β-Si3N4(0001) with 6.0 NH2 and 6.0 NH per nm², reaction Si-N-H* + AlCl3 → Si-N-AlCl2* + HCl (next cycle's ligand exchange; following N-H* + SiCl4 → N-SiCl3* + HCl and then N-SiCl3* + NH3 → N-SiCl2(NH2)* + HCl and then N-SiCl2(NH2)* + NH3 → N-SiCl(NH2)2* + HCl and then N-SiCl(NH2)2* + NH3 → N-Si(NH2)3* + HCl; the grafted Si is bonded to one NH of the surface), 1.50 nm² cell; r2SCAN+rVV10; E_HOMO − E_vac of the slab after the reaction step with any gaseous product removed -5.34 eV; E_LUMO − E_vac of the slab after reaction, with any gaseous byproduct removed -1.23 eV; outward dipole moment change Δμ per cell after the reaction step, relative to the surface before it, excluding any gas-phase product -0.84 e Å